First-principles data

We ran DFT-PBE on the (110) surface of MgTiCu2 [P4/mmm] (6.6 Å film) (remark: doubtful) and found that its magnetization M is 0.19 Bohr magnetons per atom.

When an ultrathin sheet of orthorhombic chromium(II) iodide (2 layers thick) is calculated with PBE+U, the magnetization M is 1.33 Bohr magnetons per atom.

We ran DFT (r2SCAN) on Co₄Pd₃ [C2/m, #12] and found that its magnetization M is 1.23 Bohr magnetons per atom.

We ran DFT-PBE on the (11-20) surface of NiAg [P-6m2] (9.6 Å film) (remark: doubtful) and found that its magnetization M is 0.19 Bohr magnetons per atom.

When Mo4CoPtNi2 [P4/mmm] is calculated with DFT (LDA), the magnetization M is 0.00 Bohr magnetons per atom.

When Li₂MnTa₃O₈ [R3m, #160] is calculated with DFT-PBE, the magnetization M is 0.30 Bohr magnetons per atom.

When the (100) face of PtNi₄ [C2/m, #12] (film thickness 7.2 Å) is calculated with DFT-PBEsol, the magnetization M is 0.62 Bohr magnetons per atom.

When the (100) surface of Ni3Fe [I4/mmm] (3.5 Å film) is calculated with DFT-PBEsol, the magnetization M is 1.28 Bohr magnetons per atom.

We ran DFT (LDA) on the (112̄0) face of FePd (iron palladium) [R3̄m, #166] (film thickness 8.0 Å) and found that its magnetization M is 1.61 Bohr magnetons per atom.

We ran DFT-PBE on the (101̄0) face of MnBi (manganese bismuth) [P6₃/mmc, #194] (film thickness 3.7 Å) and found that its magnetization M is 1.80 Bohr magnetons per atom.

When a sheet of VSnSe4 [C2/m] (2 layers) is calculated with PBE+D3(BJ), the magnetization M is 0.14 Bohr magnetons per atom.

We ran DFT-PBE on Cr5Te5S3 [Cm] and found that its magnetization M is 1.08 Bohr magnetons per atom.

When KFe₂As₂ [I4/mmm, #139] is calculated with AM05, the magnetization M is 0.27 Bohr magnetons per atom.

When the (110) surface of Co2FeSi [Fm-3m] (6.0 Å film) is calculated with DFT (LDA), the magnetization M is 1.17 Bohr magnetons per atom.

We ran DFT (LDA) on Co2NiFe [P4/mmm] and found that its magnetization M is 1.66 Bohr magnetons per atom.

When an ultrathin sheet of CrNbS₂Se₂ [P2/m, #10] (2 layers thick) is calculated with vdW-DF, the magnetization M is 0.43 Bohr magnetons per atom.